| compound | system | functional | remark | result |
|---|---|---|---|---|
| In-Ga-Zn oxide (amorphous, 1:4:1 metal atomic ratio) | H atom (neighbours Ga at 1.64 Å (which has 3 O), In at 2.20 Å (5 O); nearest O at 2.59 and 2.75 Å) at an O vacancy holding one H (charge 0; as H on metal; the missing O was bonded to 1 In and 2 Ga; nearest metals Ga at 1.7 Å, Ga at 1.9 Å, In at 2.4 Å, Ga at 3.4 Å and Zn at 3.5 Å) | r²SCAN | a learned potential made the glass; it may ionize in a larger cell; this form is never the stable one in HSE06 | s-orbital spin population in the atom's PAW sphere 0.027 electrons |
| amorphous InGaZnO4 with a low mass density of 5.24 g cm⁻³ | Zn atom (neighbours O at 1.87 and 1.91 Å; nearest metal In at 2.91 Å; 1.84 Å from the defect) at an O vacancy with one H 3.8 Å away (charge 0; as H on metal; the missing O was bonded to 1 In and 2 Zn; the metals nearest to the vacant site are Zn at 1.8 Å, In at 1.9 Å, Zn at 2.1 Å, Zn at 2.5 Å and Zn at 3.2 Å) | HSE06 on r2SCAN geometries | a learned potential made the glass; this form is never the stable one in HSE06 | s-orbital spin population in the atom's PAW sphere 0.047 electrons; l = 1 projected spin population in the atom's PAW augmentation sphere 0.047 electrons; on-site d spin population (PAW sphere) 0.009 electrons |
| In-Ga-Zn oxide (amorphous, 1:2:1 metal atomic ratio) | H atom (neighbours Zn at 1.80 Å (which has 4 O), In at 1.97 Å (5 O), In at 2.34 Å (5 O); nearest O at 2.27 and 2.35 Å) at an O vacancy holding one H (charge 0; as H on metal; the missing O was bonded to 1 In, 2 Ga and 1 Zn; nearest metals Ga at 1.8 Å, In at 1.9 Å, Zn at 2.6 Å, Ga at 2.6 Å and In at 3.6 Å) | r²SCAN | a learned potential made the glass; this form is never the stable one in HSE06 | s-orbital spin population in the atom's PAW sphere 0.030 electrons |
| gallium zinc oxide (amorphous, 2 Ga per 1 Zn) | H atom (neighbours Ga at 1.58 Å (which has 3 O); nearest O at 2.79 and 2.84 Å) at an O vacancy holding one H (charge 0; as H on metal; the missing O was bonded to 3 Ga; nearest metals Ga at 2.2 Å, Ga at 2.3 Å, Ga at 2.4 Å, Ga at 2.7 Å and Zn at 3.0 Å) | r²SCAN | a learned potential made the glass; this form is never the stable one in HSE06 | s-orbital spin population in the atom's PAW sphere 0.009 electrons |